formula	system	functional	remark	result
3C-silicon carbide	N interstitial, 3C polytype, charge +2, spin 1/2, about C2v symmetry, nucleus: C with 4 Si at 1.84 to 1.90 Å, 3.66 Å from the atom with the most spin, mean of 4 alike	r2SCAN on HSE06 geometries	-	∫(ρ↑ − ρ↓) dV over the atom's Voronoi cell 0.024 electrons
PhSH adsorbed on TiN(111), with a full layer of O in the places of the next N	coverage 1.08 per nm², intact	r2SCAN+rVV10	an idealized termination	surface preparation energy (distortion to the adsorption geometry) 0.02 eV; adsorbate distortion energy 0.00 eV; adsorbate-surface interaction energy E_int at the adsorbed geometry -0.70 eV; change in nonlocal dispersion energy on adsorption -0.49 eV
polar orthorhombic (Pca21) ZrO2 with Sc on 12.5% of the cation sites and F on 6.25% of the anion sites	fully relaxed, single Zr28Sc4O60F4 SQS	r²SCAN	-	mean static dielectric constant at fixed strain 23.9; ε_11^S (static, a = long axis) 20.7; static relative permittivity ε_r along the b axis at constant strain 25.0; static dielectric constant along the polar c axis at fixed strain 26.1
Mg/Hf co-substituted wurtzite AlN with cation-site fractions of 16.7% Mg and 16.7% Hf	(0001) thin film under -2% biaxial strain, one quasirandom Al32Mg8Hf8N48 supercell	HSE06 on r2SCAN+rVV10 geometries	this method missed its lab check	calculated band gap E_g (counting any defect levels) 3.38 eV
Li atom dissolved interstitially in amorphous InGaZnO4	+1 charge state, average over supercells	r2SCAN+rVV10 on r2SCAN geometries	not checked against measurements; a learned potential made the glass	barrier to diffuse 10 Å from its lowest-energy site 1.53 eV
bare Ru(0001)	HfCl4 adsorbed on a full inhibitor layer of 1,3-dimethylimidazol-2-ylidene (bound by IMe → C5H7N2* + ½ H2; 3.8 per nm²), 1.57 nm² cell, gas at 10 Pa	transition-state theory on rev-vdW-DF2//r2SCAN+rVV10	not checked against measurements; with estimated vibrations	lg θ_eq for molecular adsorption at 250 °C, with no reactions considered -9.0
a-In-Ga-O (cation ratio In:Ga = 1:5)	O atom (bonded to 1 In and 3 Ga; 2.81 Å from the defect) at an O vacancy (charge 0; the missing O was bonded to 3 Ga; nearest metals Ga at 1.5 Å, Ga at 1.6 Å, Ga at 2.3 Å, In at 3.1 Å and Ga at 3.4 Å)	LAK on r2SCAN geometries	such values missed their lab check; a learned potential made the glass	¹⁷O NMR quadrupolar coupling parameter C_Q -0.76 MHz
monoclinic HfO2(-111) fluorinated to 18.3 F atoms/nm²	N atom (bonded to 2 C and Hf; one of 2 alike) of intact adsorbed Hf(NMe2)4, 0.76 nm⁻² coverage	PBEsol ΔSCF on r2SCAN+rVV10 geometries	not checked against measurements; the surface is metastable, as it has a lower form; a bond of the surface opens	N 1s BE shift from N attached to 2 C and one Hf in TDMAHf vapor 1.71 eV